Crystal & Space group & System & Functional & Remark & Result \\
\hline
MgBa2Li2Cs2F10 & #139 & - & r2SCAN+rVV10 & - & enthalpy of formation -3.6 eV atom⁻¹ \\
TbRuAsO & P4/nmm & (001) surface & r2SCAN & on the Tb side of (001), nearest to Tb & DFT-r2SCAN reaction barrier for H2 dissociation starting from the free molecule and clean surface 0.41 eV; r2SCAN dissociative adsorption energy of H2 (adjacent fragments) -0.62 eV; H2 dissociation TS energy (r2SCAN) 0.41 eV \\
Ca2Ba2NaB3N6 & #12 & - & r2SCAN & - & enthalpy of formation -1.2 eV atom⁻¹ \\
MgHgS2HCl & #11 & - & HSE06+D3 & - & V/N 20 Å3/atom \\
Sn2LiCs & #227 & - & r2SCAN+rVV10 & - & net magnetic moment μ 0.0 μB per atom \\
Sr3NiCu2 & C2/m & - & r2SCAN & - & enthalpy of formation 0.0 eV atom⁻¹ \\
Si3Te2O12 & #148 & - & HSE06 & - & net magnetic moment μ 0.0 μB per atom \\
GaBa2 & #62 & - & r2SCAN+rVV10 & - & bulk modulus 16 GPa \\
Bi2SrO4 & #12 & - & r2SCAN+rVV10 & - & enthalpy of formation -1.9 eV atom⁻¹ \\
Bi9Pb8Te9 & #12 & - & r2SCAN+rVV10 & - & V/N 34 Å3/atom \\
Re3W2O2N8H5 & #1 & - & HSE06 & - & calculated E_g (direct) 1.51 eV \\
ReMgN2 & #194 & - & r2SCAN & - & calculated energy gap 0.0 eV \\
Sc3ZrCo2Ga2 & Pn-3m & (321) surface & r2SCAN & - & specific surface energy 1.8 J/m² \\
Pb2Na2TeSe2 & #160 & - & r2SCAN+rVV10 & - & enthalpy of formation -0.8 eV atom⁻¹ \\
W4Ta3C3 & #139 & - & r2SCAN & - & enthalpy of formation -0.4 eV atom⁻¹ \\
AlPdBaLiS4 & #82 & - & HSE06 & - & net magnetic moment μ 0.0 μB per atom \\
Al2Ag3Cu2Ni & #129 & - & r2SCAN & - & V/N 14 Å3/atom \\
Y5Ge3 & #193 & - & r2SCAN & - & mean E_vac for a set of vacancies 1.71 eV \\
Al3Hf2C4(0001) slab & #194 & - & RPBE & - & DFT-RPBE adsorption energy E_ads of N -0.62 eV \\
Ti5ScN4 & #70 & - & PBEsol & - & bulk modulus 198 GPa \\
Ga2Zn2CuLiSi6S6 & #12 & - & r2SCAN+rVV10 & - & calculated energy gap 0.7 eV \\
NbTiHf4Mg2N8 & #139 & - & r2SCAN & - & V/N 11 Å3/atom \\
YLa3S6 & #12 & - & r2SCAN & - & V/N 30 Å3/atom \\
Ga3Ru & #136 & - & r2SCAN & - & bulk modulus 123 GPa \\
Ta17Se3S4 & #12 & - & r2SCAN+rVV10 & - & V/N 18 Å3/atom \\
KMn3Sb4 & P-3m1 & (10-14) surface & r2SCAN & - & vacuum work function 3.5 eV \\
RhNi7As7Se8S & #1 & - & r2SCAN & - & bulk modulus 101 GPa \\
Na2Sr4(O2)5 & C2/c & - & r2SCAN & - & V/N 14 Å3/atom \\
Nb42Hf7Ge23 & #6 & - & r2SCAN & - & bulk modulus 178 GPa \\
IrSrO4 & #60 & - & r2SCAN & - & average surface energy of the equilibrium crystal shape 0.70 J/m²; largest {hkl} Wulff area fraction 40 %; flatness of the equilibrium crystal shape 1.09; elongation of the Wulff polyhedron 1.18; Wulff crystal sphericity 0.92; E_f of a 5 nm nanoparticle -1.563 eV atom⁻¹ \\
GaSi3C3N & #25 & - & r2SCAN & - & calculated E_g (direct) 1.90 eV \\
LaKGeO4 & #62 & - & r2SCAN+rVV10 & - & net magnetic moment μ 0.0 μB per atom \\